Calculated properties

Task: estimate the HISS result for a (010) film of Pt5In (about 12 Å thick, with Ni for the outermost Pt).
Answer: theoretical electronic band gap 0.0 eV

Task: estimate the HLE17 result for TlCrBF6 (P1, triclinic).
Answer: total magnetic moment per atom 0.4 μB per atom

Task: estimate the WC result for Mo on the Zr site in Zr2Rh2Au (P4/mbm, tetragonal) (1 in 12).
Answer: DOS within ~0.4 eV of EF 0.717 states/eV per atom

Q: What does vdW-DF-cx give for a neutral Te-site vacancy in ordered CdSe0.75Te0.25 (P-4m2, tetragonal) (32-atom cell) (remark: doubtful)?
A: The theoretical largest eigenvalue gap in the neighborhood of the Fermi level is 0.984 eV and the theoretical HOMO-LUMO energy gap ΔEHL is 0.984 eV.

Task: estimate the r²SCAN+SOC result for the (11-20) surface of CaAu2AgZn2 (P-3m1) (8.9 Å film) (remark: doubtful: it includes the strain energy of another functional's geometry).
Answer: surface energy per unit area 1.0 J/m²

Q: What does r²SCAN give for a neutral Ni vacancy (next to 4 Fe and 8 Pd) in MnFe2Pd4Ni5 (P4mm) (48-atom cell)?
A: The DOS within ~0.4 eV of EF is 0.580 states/eV per atom, the spin polarization around the Fermi energy is -49.64 %, the total magnetic moment per cell is 61.29 Bohr magnetons and the largest atomic spin magnetic moment is 3.906 Bohr magnetons.

Q: What does optPBE-vdW give for ordered Ge1.5Si1.5C (Pm, monoclinic) (remark: doubtful: it includes the strain energy of another functional's geometry)?
A: The E_f is 0.5 eV per atom.

Task: estimate the HSE result for beta-TaNO (P21/c, monoclinic).
Answer: E_f -2.1 eV per atom

Task: estimate the DD-r²SCANH result for S on the Te site in CuInTe2 (I-42d, tetragonal) (1 in 16).
Answer: theoretical largest eigenvalue gap in the neighborhood of the Fermi level 0.826 eV and theoretical HOMO-LUMO energy gap ΔEHL 0.826 eV
Experimentally, undoped CuInTe2 (chalcopyrite, I-42d) has a band gap of 0.95 eV (298 K).

Task: estimate the OFR2 result for ordered Zr0.6Ti0.4O (C2/m, monoclinic) (remark: doubtful: the average over energy may be far from the value at the Fermi level itself, and can even change the other way).
Answer: DOS within ~0.4 eV of EF 0.420 states/eV per atom

Q: What does r²SCAN-L give for Si on the Ga site (8-fold site) in Sr2Pt4PdGa3 (P-4m2, tetragonal) (1 in 12)?
A: The DOS within ~0.4 eV of EF is 0.433 states/eV per atom.

Task: estimate the HSE result for a neutral Pt-site vacancy (next to 4 Mo and 8 Pt) in MgMoPt6 (P4/mmm, tetragonal) (32-atom cell, from the pure elements) (remark: doubtful: it includes the strain energy of another functional's geometry).
Answer: E_f 1.9 eV

Task: estimate the SevenNet-0 (machine-learned potential) result for MgZnPb6S6Se2 (Imm2, orthorhombic).
Answer: E_f -0.6 eV per atom

Q: What does r²SCAN give for Ba2HfTiS6 (P4mm, tetragonal)?
A: The theoretical electronic band gap is 0.3 eV.

Task: estimate the r²SCAN+rVV10 result for Cr on the In site in tetragonal AgInS2 (1 in 10).
Answer: total magnetic moment per cell 3 Bohr magnetons and largest atomic spin magnetic moment 2.885 Bohr magnetons

Task: estimate the r²SCAN+rVV10 result for the (11-20) surface of Ba2NiCu (R3m) (8.6 Å film).
Answer: surface energy per unit area 0.6 J/m²